We ran r2SCAN on nitrogen substituting for oxygen in amorphous indium zinc oxide with In:Zn = 5:1 (O site, d(In–O) = 2.05, 2.09, 2.09 Å in the defect-free cell, E_F = E_CBM, chemical potentials from ½N₂ and ½O₂) (remark: a learned potential made the glass; not checked against measurements, and a related check on crystals missed; one site in one model; may include the glass's own relaxation; includes a lasting rearrangement of the glass) and found that its formation energy in charge state -1 is 4.07 eV.
We ran r2SCAN on Zn solute at the bcc Mo Σ13 (510)[001] STGB (solute coverage of 1.32 nm⁻²) (remark: this method missed its lab check) and found that its E_seg at the most stable site (reference: most stable site in bulk Mo, negative = bound) is -0.65 eV.
We ran r2SCAN on the V_In–Sn_In pair in CuAu-I ordered In₀.₅Ga₀.₅As (ordered phase of the alloy, minimum-energy defect configuration at each q) (remark: not checked against measurements) and found that its relaxation volume of the defect with charge -1, electron chemical potential at the VBM is -26.7 Å3, its relaxation volume for q = -1, E_F at the CBM is -42.1 Å3, its rate of change of the formation energy with equibiaxial tensile strain in (001), charge -1, Fermi level at the top of the valence band is 197 meV/%, its strain coefficient of the formation energy (tension positive) for uniaxial loading along [100] of the tetragonal cell with free lateral relaxation, most negative or least positive over orientations, charge -1, Fermi level at E_V is 57 meV/% and its formation energy change per unit tensile strain under uniaxial stress along [100] (tetragonal axes), highest value over orientations, q = -1, E_F at the valence band maximum is 137 meV/%.
We ran PBEsol ΔSCF on r2SCAN+rVV10 geometries on a surface O atom (bonded to 3 Zr, and to B of the adsorbate; 1.0 Å below the adsorbate-free surface's top heavy atom) beside the adsorbed product of the step O-H* + BCl3 → O-BCl2* + HCl on monoclinic ZrO₂(1̄11) hydroxylated to 4.5 bridged OH groups/nm² (areal coverage of 0.75 per square nanometer) (remark: its lab check passed, but had no case like this; the product may have lower forms) and found that its O 1s core ionization energy (relative to the vacuum level of the surface with no adsorbate, calibrated using one experimental peak) is 535.74 eV and its O 1s core-level shift with respect to the substrate line is 0.91 eV.
We ran HSE06 on r2SCAN geometries on an O atom (bonded to 1 In, 1 Ga and 1 Zn; to 2 In, 1 Ga and 1 Zn without the defect; 2.88 Å from the defect) at an O vacancy holding two H (charge 0; as two H on metals; the missing O was bonded to 2 Ga and 1 Zn; nearest metals Ga at 1.6 Å, Ga at 2.1 Å, Zn at 2.1 Å, Ga at 3.2 Å and In at 3.5 Å) in amorphous In-Ga-Zn-O (In:Ga:Zn = 10:1:1) (remark: such values missed their lab check; a learned potential made the glass; includes a lasting rearrangement of the glass) and found that its C_Q (e²qQ/h) of ¹⁷O is 5.83 MHz.
When a freestanding [111]-oriented nanowire, 1.92 nm in diameter, of intermetallic NiAl [Pm3̄m] (periodic Al₆₁Ni₆₁ cell of 122 atoms, current parallel to the wire at 300 K, weighted by atomic-sphere projections) is calculated with r2SCAN, the proportion of the total ballistic conductance G_bal on atoms with reduced coordination is 43.0 %.
When an O atom (in C5HF6O2; bonded to C, and to Zn of the surface) of reacted hexafluoroacetylacetone (enol) (split into C5HF6O2 (on Zn) and H (on O)) on hydroxylated wurtzite ZnO(10-10), with 3.0 terminal OH, 3.0 bridging OH and 3.0 H2O per nm² (coverage 0.75 per nm²) is calculated with r2SCAN ΔSCF on r2SCAN+rVV10 geometries (remark: its lab check passed, but had no case like this; other products may be lower), the O 1s core ionization energy (relative to the vacuum level of the surface with no adsorbate, calibrated using one experimental peak) is 536.63 eV, the O 1s core-level shift with respect to the substrate line is 1.68 eV, the initial-state term of ΔE_B(O 1s) relative to the substrate line is 0.86 eV and the final-state term of ΔE_B(O 1s) relative to the substrate peak is 0.82 eV.
When the point defect Ptᵢ in 2H-MoTe₂ [P6₃/mmc] is calculated with HSE06 (remark: this charge state isn't settled), the Pt–Te nearest-neighbour bond length for charge +1 is 2.51 angstrom.
We ran RPBE//rev-vdW-DF2 on SiHCl₃* → SiHCl₂* + Cl* on I-precovered, Si-terminated TaSi₂(101̄2) (6.5 I/nm²) (surface cell area 1.53 nm²) (remark: the surface itself rearranges; the layer rearranges into a higher form than its reference, and a lower one may exist; the search may have missed a lower arrangement of the layer) and found that its E_a,app (from the gas-phase reactant) is 4.05 eV.
We ran r2SCAN on a Ga atom (bonded to 4 O; 3.57 Å from the defect) at an O vacancy holding one H (charge -1; as H on metal; the missing O was bonded to 3 Ga; nearest metals Ga at 1.5 Å, Ga at 1.7 Å, Ga at 2.1 Å, Zn at 3.6 Å and Ga at 3.6 Å) in amorphous gallium-zinc oxide (2:1 Ga:Zn) (remark: not checked against measurements; a learned potential made the glass; metals trap two of the electrons; without the cell's charged background, about 0.2 eV higher per unit of positive charge; with the core hole its sign may differ) and found that its initial-state ΔBE(Ga 1s) vs. the Ga mean in the defect-free film is 0.07 eV and its Ga 1s binding energy shift in the initial-state approximation, relative to the same atom without the defect is -0.30 eV.
We ran ωB97M-V/SMD//B3LYP-D4 with no outer waters on [TiO(C₉H₇NO)(H₂O)₄]²⁺(aq) (distorted octahedral, singlet, ligand bound by 1 phenolic O, protonated at ring N; ligand, in any protonation state: 8-hydroxyquinolinate) and found that its Wiberg bond index between Ti and the ligand's phenolic O is 0.78, its Wiberg bond index for Ti–O(oxido) is 2.00, its Ti–O_w Wiberg bond index (min) is 0.12 and its maximum titanium–water bond order (Wiberg) is 0.36.
When an In atom (bonded to 5 O at 2.05 to 2.19 Å) in amorphous In-Ga-Zn-O (In:Ga:Zn = 1:4:1) (sample 8, generated by quenching, no defect introduced) is calculated with LAK on r2SCAN geometries (remark: such values missed their lab check, which had only other elements; a learned potential made the glass), the ¹¹⁵In nuclear quadrupole coupling constant (C_Q) is 197 MHz.
When an O vacancy (charge 0; 2.8 Å into the amorphous Si2N2O from the interface; nearest its centre are Si at 1.3 Å, Si at 1.4 Å and O at 2.3 Å) in a stack of Si₂N₂O film on the Si(001) substrate is calculated with PBEsol on HSE06 geometries (remark: atoms' shifts narrowly missed their lab check; one small model of the interface), the change in N 1s binding energy on introducing the defect (initial-state model, single atom, higher in value of 2 kinds of site 3.4 Å from the defect centre) is 0.04 eV, the initial-state O 1s XPS shift produced by the defect at a single atomic site 3.4 Å from its center is 0.00 eV and the initial-state Si 2p XPS shift produced by the defect at a single atomic site 3.5 Å from its center is -0.02 eV.
When the V_Si–Mg_Si pair in 4H-SiC [P6₃mc] (Si(k) and Si(k) sites, total magnetization 0 μ_B (q = 0) and 1 μ_B (q = -1), metastable structure at q = -1) is calculated with HISS + one-dimensional multiphonon theory with HSE06 coupling (remark: the same atoms are lower as another defect; the spin is unsure; may be a broken-symmetry spin state; from an extrapolated curve; other routes probably dominate; such values missed their lab check badly, and real capture can be far faster), the hole capture cross section by direct multiphonon emission at 300 K for the defect in charge state -1 is 4.3e-22 cm².
When the point defect Tiᵢ in ordered Mg₀.₇₅Cd₀.₂₅Te [P4̄3m] (alloy with an ordered atomic arrangement) is calculated with HSE06 (remark: a lower state may be missing; spin-orbit coupling matters here, and is left out; less sure for a partly filled d or f shell; the host's gap may be too narrow; this method missed its lab check), the (+1/+2) charge transition level above the VBM is 1.42 eV and the (+1/+2) charge transition level below the CBM is 1.33 eV.
When a surface Hf atom (bonded to 6 O, and to O of the adsorbate; 1.1 Å below the adsorbate-free surface's top heavy atom) beside intact adsorbed RuO4 on monoclinic HfO₂(001) hydroxylated to 7.6 bridged OH groups/nm² (areal coverage of 0.95 per square nanometer) is calculated with r2SCAN ΔSCF on r2SCAN+rVV10 geometries (remark: its lab check passed, but had no case like this; less sure for a transition metal in a compound), the Hf 4f7/2 core-level shift with respect to the substrate line is 0.12 eV, the initial-state term of ΔE_B(Hf 4f7/2) relative to the substrate line is 0.00 eV and the final-state term of ΔE_B(Hf 4f7/2) relative to the substrate peak is 0.12 eV.
When a Zn atom (bonded to 3 O and 1 H; to 4 O without the defect; 1.70 Å from the defect) at an O vacancy holding one H (charge -1; as H on metal; the missing O was bonded to 4 Zn; nearest metals Zn at 1.7 Å, Zn at 2.0 Å, Zn at 2.3 Å, Zn at 2.7 Å and Zn at 3.3 Å) in amorphous gallium-zinc oxide (1:2 Ga:Zn) is calculated with r2SCAN (remark: not checked against measurements; a learned potential made the glass; it may ionize in a larger cell; metals trap two of the electrons, and in HSE06 such forms are almost never as stable as charge +1; includes a lasting rearrangement of the glass; without the cell's charged background, about 0.2 eV higher per unit of positive charge; with the core hole its sign may differ), the initial-state ΔBE(Zn 1s) vs. the Zn mean in the defect-free film is 0.41 eV and the Zn 1s binding energy shift in the initial-state approximation, relative to the same atom without the defect is 0.64 eV.
When the point defect V_Rh⁰ in intermetallic RhAl [Pm3̄m] (chemical potentials bounded by the elemental phases or spontaneous vacancy formation, competing compounds not considered) is calculated with r2SCAN (remark: not checked against measurements), the formation energy under Rh-rich conditions is 1.78 eV and the formation energy under Al-rich conditions is 0.00 eV.
When one Br atom on free-standing graphene with a divacancy whose 4 rim atoms each carry one H is calculated with RPBE-D3(0) on r2SCAN+rVV10 geometries (remark: r2SCAN+rVV10 missed the one such barrier measured; partly strain, at r2SCAN+rVV10's lattice constant), the E(TS) − E(sheet) − E(free atom) for passage through the sheet is 3.33 eV, the relative energy at the transition state for passing through the sheet (reference ½ Br₂) is 4.45 eV and the transition-state energy for passing through, relative to an adatom on the pristine sheet is 4.13 eV.
We ran r2SCAN on Co migration by the interstitial mechanism in cubic Y2O3 [Ia-3] (path: the lowest for long-range travel, charge +1) (remark: the supercell may bias an open shell's anisotropy; not checked against measurements) and found that its strain derivative of the migration barrier for biaxial strain in the (001) plane (tensile positive), minimum over orientations is -39 meV/%, its dE_m/dε for in-plane biaxial strain, (001) plane (ε > 0 in tension, max. over orientations) is 1 meV/%, its minimum strain derivative of the migration barrier over orientations, uniaxial stress along [110] (tensile strain positive) is -59 meV/% and its largest (most positive) strain coefficient of the migration energy among orientations, under uniaxial tension along [110] is 52 meV/%.
When an O atom (bonded to 1 In and 2 Ga; to 2 In and 2 Ga without the defect; 3.34 Å from the defect) at an O vacancy holding one H (charge -1; as H on metal; the missing O was bonded to 1 In and 2 Ga; nearest metals Ga at 1.7 Å, Ga at 2.1 Å, Ga at 2.5 Å, In at 3.2 Å and In at 3.4 Å) in amorphous In-Ga-Zn-O (In:Ga:Zn = 1:2:1) is calculated with r2SCAN (remark: such values missed their lab check; a learned potential made the glass; metals trap two of the electrons, and in HSE06 such forms are almost never as stable as charge +1; includes a lasting rearrangement of the glass), the C_Q (e²qQ/h) of ¹⁷O is 4.67 MHz and the η (EFG) is 0.85.
We ran r2SCAN+rVV10 on an isolated slab with 6 metal-atom layers built from bulk P21/c ZrO₂ in the (111) orientation (bare, defects per 49 Å²: 2 Gd on Zr and 1 V_O, dopant position: cation layer 2 (surface = 1)) (remark: not checked against measurements) and found that its solution energy relative to bixbyite Gd₂O₃ and monoclinic ZrO₂ is 0.061 eV per Gd and its doping-induced change in the vacuum level difference (dopant-side surface minus opposite surface) is -0.73 eV.
We ran PBE0-D3(BJ)/SMD//B3LYP-D4 on Si-O bond breaking by F⁻(aq) in SiO₂ modeled as a Si(OSiH₃)(OH)₂-OSiH₃ cluster (1 M etchant, 2 more waters treated explicitly, associative channel) (remark: this method missed its lab check) and found that its Δ‡G at 25 °C (greatest increase from the reactants or any preceding local minimum) is 52.5 kJ mol⁻¹ and its log10 of the Eyring rate constant per bond (s⁻¹) at 25 °C and 1 M etchant is 3.6.
When the Mg impurity on the (111) surface of Cu [Fm3̄m] (stepped (557) surface, no reconstruction, close-packed A steps separated by 12.4 Å terraces, one step-edge Cu replaced by Mg every 7.6 Å along the edge) is calculated with PBEsol (remark: converged only to about 0.04 eV), the work-function shift Δφ with respect to the clean surface is -0.21 eV.